| compound | system | method | remark | result |
|---|---|---|---|---|
| Si(OH)3-C6H5 cluster (modelling a low-k film, as deposited or after a plasma) undergoing Si-C bond cleavage by HF2⁻ in water | explicit solvation by 3 further H2O, 1 mol dm⁻³ etchant, by an associative mechanism | r2SCAN-D4/SMD//B3LYP-D4 | this method missed its lab check; the change with temperature is unreliable | log10(k_Eyring/s⁻¹) per bond at 80 °C with 1 mol/L etchant -3.6 |
| Sn–N bond-breaking reaction of SnF3-NHSn(OH)3 (a cluster representing an oxidized tin nitride surface) with F⁻ in water | 3 additional explicit water molecules, 1 M etchant, pathway in which the metal first binds the incoming group | ωB97M-V/C-PCM//B3LYP-D4 | this method missed its lab check; the change with temperature is unreliable; a lower path may exist; the metal has fewer neighbors than in many solids, so may react far more easily than its film; the metal may hold too few waters; ωB97M-V's barriers on metals are below measured ones; forms with a further bridge, which can be much lower, were left out | log10(k_Eyring/s⁻¹) per bond at 80 °C with 1 mol/L etchant -2.7 |
| aqueous-phase Si–N bond cleavage by H2O in the silicon nitride model cluster Si(OH)3-NHSi(NH2)3 | in neat water with 3 additional explicit waters, associative route | LC-ωPBE-D3(BJ)/SMD//B3LYP-D4 | this method missed its lab check; the change with temperature is unreliable; ωB97M-V's Si-N barriers are far below those from measured etch rates | log10 of the Eyring rate constant per bond (s⁻¹) in pure water at 80 °C 0.8; log10 of the Eyring rate constant per bond (s⁻¹) in pure water at 160 °C 1.5 |
| Si–O bond cleavage in Si(OH)F2-OSiH3 (a cluster model of SiO2) by HF in aqueous solution | no explicit water beyond the model, etchant concentration 1 mol·L⁻¹, associative mechanism | DLPNO-CCSD(T)/CBS//B3LYP-D4 plus ωB97M-V/SMD solvation | this method missed its lab check; the change with temperature is unreliable | log10(k_Eyring/s⁻¹) per bond at 80 °C with 1 mol/L etchant -4.0 |